Simulation summary

single Co adatom on the Mo(110) surface whose outermost layer is one-quarter Ni by transition-state theory on RPBE with r²SCAN+rVV10's prefactor (remark: not checked against measurements; the added element's arrangement is assumed) => single-path hopping rate in the most favorable direction at 25 °C 3000 s⁻¹, single-path hopping rate in the most favorable direction at 100 °C 210000 s⁻¹, single-path hopping rate in the most favorable direction at 250 °C 2.8e+07 s⁻¹, single-path hopping rate in the most favorable direction at 400 °C 4.1e+08 s⁻¹
single Ru adatom on Ru(0001) with a 3:1 Ru:Ta mixed surface layer by transition-state theory on RPBE with r²SCAN+rVV10's prefactor (remark: not checked against measurements; functionals disagree on its spin; the added element's arrangement is assumed) => single-path hopping rate in the most favorable direction at 25 °C 31000 s⁻¹, single-path hopping rate in the most favorable direction at 100 °C 1.2e+06 s⁻¹, single-path hopping rate in the most favorable direction at 250 °C 7.9e+07 s⁻¹, single-path hopping rate in the most favorable direction at 400 °C 8e+08 s⁻¹
single W adatom on W(110) with a 3:1 W:Ti mixed surface layer by transition-state theory on PBEsol with r²SCAN+rVV10's prefactor (remark: not checked against measurements; the added element's arrangement is assumed) => single-path hopping rate in the most favorable direction at 25 °C 6.4e-15 s⁻¹, single-path hopping rate in the most favorable direction at 100 °C 1.4e-09 s⁻¹, single-path hopping rate in the most favorable direction at 250 °C 0.0017 s⁻¹, single-path hopping rate in the most favorable direction at 400 °C 4.1 s⁻¹
isolated Cu adatom on strained Co(0001) (in-plane εxx = εyy = −3%) by transition-state theory on r²SCAN+rVV10 with RPBE's prefactor (remark: not checked against measurements; only a scale, as the barrier is under 3 kT) => single-path hopping rate in the most favorable direction at 25 °C 2.6e+11 s⁻¹, single-path hopping rate in the most favorable direction at 100 °C 3.7e+11 s⁻¹, single-path hopping rate in the most favorable direction at 250 °C 5.6e+11 s⁻¹, single-path hopping rate in the most favorable direction at 400 °C 7.1e+11 s⁻¹
isolated Zn adatom on one pseudomorphic Zn layer grown on Cu(100) by transition-state theory on RPBE with r²SCAN+rVV10's prefactor (remark: not checked against measurements; the added element's arrangement is assumed; only a scale, as the barrier is under 3 kT) => single-path hopping rate in the most favorable direction at 250 °C 4.2e+11 s⁻¹, single-path hopping rate in the most favorable direction at 400 °C 6.9e+11 s⁻¹
one adsorbed Mo atom on an Ir(111) substrate by transition-state theory on RPBE with r²SCAN+rVV10's prefactor (remark: the same calculation in r2SCAN+rVV10 missed its lab check on barriers) => single-path hopping rate in the most favorable direction at 25 °C 1400 s⁻¹, single-path hopping rate in the most favorable direction at 100 °C 110000 s⁻¹, single-path hopping rate in the most favorable direction at 250 °C 1.5e+07 s⁻¹, single-path hopping rate in the most favorable direction at 400 °C 2.4e+08 s⁻¹